With r2SCAN on r2SCAN+rVV10 geometries, we obtain for a Cl atom (in CH3AlCl; bonded to Al; accepting an H bond from O) of the adsorbed product of the step O-H* + AlMe2Cl → O-AlMeCl* + CH4 on hydroxylated α-Al2O3(0001) (15.3 bridging OH/nm²) (at a coverage of 0.73/nm²) (remark: the product may have lower forms) a Q_Bader of Cl (ground state) of -0.82 e, a net Bader charge of the core-ionized chlorine atom, core-hole charge included of 0.00 e and a Bader electrons gained by the adsorbate upon core-hole creation (overestimates the charge transfer) of 0.14. With r2SCAN meta-GGA, we obtain for a B substitutional on Al in wurtzite aluminium nitride (space group No. 186) (neutral charge state) a d(B–N) to the closest N atom of 1.66 Å, a spring constant for stretching between boron and the closest nitrogen atom of 2.0 eV/Å², a B–N distance (2nd to 4th nearest N atoms) of 1.68 Å and a radial force constant kr between B and each of the 2nd to 4th closest neighbouring N atoms of 0.6 eV/Å². With PBE0-D3(BJ)//ωB97X-D3(BJ), we obtain for gaseous MoCp2(OMe)2 (name: bis(cyclopentadienyl)dimethoxomolybdenum) a singlet–triplet electronic energy gap (ET − ES) of 0.46 eV. Calculations on the gas-phase dissociative ionization e⁻ + GaMe2Br → GaMe2⁺ + Br + 2 e⁻ with CCSD(T)//ωB97X-D3(BJ) (remark: not checked against measurements) yield an Eth (thermochemical, 0 K) of 10.09 eV. With PBEsol + transition-state theory with r2SCAN vibrations, we obtain for the Cu adatom on Al-terminated θ-CuAl2(110) (top atoms shifted to the lowest form found in the cut's own cell) (remark: the same calculation in r2SCAN missed its lab check on pure metals' adatoms) a log10 of the defect diffusivity perpendicular to [1-11] in cm²/s at 300 °C of -8.1, a base-10 logarithm of the surface mass-transport coefficient δD in cm³ s⁻¹ across [1-11] at 100 °C, stoichiometric material of -26.9, a base-10 logarithm of the surface mass-transport coefficient δD in cm³ s⁻¹ across [1-11] at 300 °C, stoichiometric material of -21.2 and a base-10 logarithm of the surface mass-transport coefficient δD in cm³ s⁻¹ across [1-11] at 400 °C, stoichiometric material of -19.6. Calculations on one Ga atom on free-standing monolayer h-BN with a six-atom hole (one ring) whose 6 rim atoms each carry one H (where it lands) with r2SCAN+rVV10 (remark: this method missed its lab check) yield a perpendicular distance from the mid-plane of the sheet of 1.89 Å. Calculations on an O atom (bonded to 2 In, 1 Ga and 1 Zn; 3.45 Å from the defect) at interstitial H (charge +1; as a hydroxyl; nearest metals In at 2.7 Å, In at 2.7 Å, Ga at 2.9 Å, In at 3.6 Å and Ga at 4.0 Å) in amorphous InGaZnO4 with a low mass density of 5.53 g cm⁻³ with HSE06 on r2SCAN geometries (remark: such values missed their lab check; a learned potential made the glass) yield an electric quadrupole coupling constant C_Q of the O-17 nucleus of -3.26 MHz. Calculations on an Ag substitutional on Hf in monoclinic hafnium dioxide (net spin moment: 0 μB for charge -1, 1 μB for charge -2) with HSE06 hybrid DFT (remark: the host also self-traps holes; such energies were too low in their lab check) yield a vertical emission energy for radiative hole capture at charge state -2 of 0.96 eV and a vertical optical transition energy for hole ionization at q = -1 of 3.36 eV. Calculations on the gas-phase dissociative electron attachment e⁻ + FeOF → FeO⁻ + F with PBE0-D3(BJ)//ωB97X-D3(BJ) (remark: not checked against measurements; a ground state's spin is unsure) yield an Eth (thermochemical, 0 K) of 3.51 eV. Calculations on a Fe substitutional on Ga in wurtzite gallium(III) nitride (charge -1, spin 2, about Cs symmetry, nucleus: Ga with 4 N at 1.91 to 1.97 Å, 3.18 Å from the atom with the most spin, mean of 2 alike) with HSE06 hybrid DFT (remark: the isotropic part lacks core polarization) yield a Fermi contact term for ⁶⁹Ga of 3.72 MHz and a Ga-69 dipolar hyperfine constant A_dip (A∥ = A_iso + 2A_dip) of 0.62 MHz. With harmonic transition-state theory on RPBE//rev-vdW-DF2, we obtain for the bond scission of adsorbed CH3CHCH that gives CH3CCH* and H* on ruthenium (10-15) a log₁₀ of the forward rate constant kf (s⁻¹) at 200 °C of 12.1, a log₁₀ of the forward rate constant kf (s⁻¹) at 300 °C of 12.3, a log₁₀ of the forward rate constant kf (s⁻¹) at 400 °C of 12.4 and a log10(k_rev/s⁻¹) at 300 °C, per site at unit coverages of 4.8. With transition-state theory on r2SCAN+rVV10, we obtain for tris(dimethylamino)silane adsorbed on non-crystalline Si3N4 with 4.3 surface NH2 and 4.3 surface NH per square nanometer (A = 1.16 nm² per cell) (remark: not checked against measurements; one patch of a glass that a learned potential made; the reference surface relaxed to a lower form; the slab has a lower form) an Arrhenius activation energy Ea,des for desorption of the intact molecule, T = 250 °C of 0.68 eV, a log10(A_des / s⁻¹) for molecular desorption at 250 °C of 18.2, a decadic logarithm of the molecular desorption rate constant in s⁻¹ at 150 °C of 10.1, a decadic logarithm of the molecular desorption rate constant in s⁻¹ at 250 °C of 11.7 and a decadic logarithm of the molecular desorption rate constant in s⁻¹ at 350 °C of 12.7.